We ran r2SCAN+rVV10 on Cs3CePu2Te6 in C2/m and found that its m*_DOS (electrons) is 12 mₑ, its effective density of states at the conduction band edge at room temperature is 1e+21 cm⁻³, its separation between the lowest conduction band and the next one of the same spin is 0.01 eV, its energy separation to the opposite-spin conduction band minimum is 0.95 eV, its m_h* (DOS) is 17 mₑ and its N_v at room temperature is 1.7e+21 cm⁻³.

When cesium copper plutonium telluride (CsCuPuTe3) in Cmcm is calculated with r2SCAN+rVV10, the m*_DOS (electrons) is 10 mₑ, the effective density of states at the conduction band edge at room temperature is 8e+20 cm⁻³, the separation between the lowest conduction band and the next one of the same spin is 0.00 eV, the effective mass of a hole (m*_h) is 1.9 mₑ, the m_h* (DOS) is 4.1 mₑ and the N_v at room temperature is 2e+20 cm⁻³.

We ran r2SCAN+rVV10 on CsYCdCl6 in P312 and found that its m*_DOS (electrons) is 0.87 mₑ, its effective density of states at the conduction band edge at room temperature is 2e+19 cm⁻³, its energy distance from the lowest conduction band to the next is 1.00 eV, its effective mass of a hole (m*_h) is 11 mₑ, its m_h* (DOS) is 15 mₑ and its N_v at room temperature is 1.4e+21 cm⁻³.

When magnesium cadmium selenide (Mg4CdSe5) in P3m1 is calculated with r2SCAN+rVV10, the m*_DOS (electrons) is 0.29 mₑ, the effective density of states at the conduction band edge at room temperature is 3.9e+18 cm⁻³, the energy distance from the lowest conduction band to the next is 0.52 eV, the effective mass of a hole (m*_h) is 1.1 mₑ, the m_h* (DOS) is 1.5 mₑ and the N_v at room temperature is 4.6e+19 cm⁻³.